Calculated properties

Sn$_3$Ti$_5$ [P6$_3$/mcm, #193], $\mathrm{Ta_{Ti}}$ center (15-fold site), 1 out of 20 by DFT (LDA) -> DOS within ~0.4 eV of E$_F$ 0.968 states/eV per atom
Hg$_6$SeTe$_5$ [P2, #3], $\mathrm{I_{Te}}$ center (site 1 of 3), 1 out of 10 by MVS -> theoretical max. energy gap near E$_F$ 0.835 eV, theoretical HOMO-LUMO energy gap ΔE$_{HL}$ 0.000 eV
Na4AgI5 [R-3m], (11-20) surface, 4.5 Å film by DFT-PBEsol -> surface energy per unit area 0.17 J m-2
MgLa2Zn4Si3 [C222], Sb substituting for Si (4-fold site), 1 in 9 by DFT-PBEsol -> lattice parameter along the a axis 5.949 Å, b-axis length 5.960 Å, c 10.76 Å, ⟨d$_{NN}$⟩ (dopant site, 4-fold coordination) 2.773 Å, change in average atomic volume 2.184 %
BiGaNi$_2$Hf$_2$ [Fdd2, #43], $\mathrm{Se_{Bi}}$ center, 1 out of 4 by DFT-PBEsol -> substitutional energy -0.45 eV
Mo$_{10}$W [C2/m, #12], (100) surface plane, 4.8 Å thick by DFT-r2SCAN -> DOS within ~0.2 eV of E$_F$ 0.971 states/eV per atom
AlPd$_3$Sr$_2$Si$_4$ [C222, #21], $\mathrm{Pt_{Pd}}$ center (5-fold site), 1 out of 9 by DFT-r2SCAN -> lattice parameter along the a axis 5.963 Å, b-axis length 5.984 Å, c 10.45 Å, ⟨d$_{NN}$⟩ (dopant site, 5-fold coordination) 2.453 Å, change in average atomic volume -0.014 %
CaCsSbCl$_6$ [P312, #149] by DFT-HSE06 -> theoretical max. energy gap near E$_F$ 4.425 eV, theoretical HOMO-LUMO energy gap ΔE$_{HL}$ 4.425 eV
InLuI$_6$ [C2, #5], sheet, layer count 2 by rev-vdW-DF2 (remark: doubtful) -> electron band mass 1.05 m0
ZrS$_2$I$_2$ [C2/m, #12], sheet, layer count 4 by rVV10 -> theoretical bandgap 1.24 eV
Ca4La3YIr4Zn4 [C2] by DFT-PBEsol -> cell volume per atom 23.3 Å³/atom
CuZr$_4$As [P4/mcc, #124], $\mathrm{Au_{Cu}}$ center, 1 out of 4 by GAM (remark: doubtful: it includes the strain energy of another functional's geometry) -> substitutional energy -0.39 eV